First-principles data

With DFT-PBEsol, we obtain for the Pd_Hf defect in rock-salt HfN (Fm-3m, no. 225) (1 out of 16) a N(E) within ~0.4 eV of E_F of 0.289 states/eV per atom.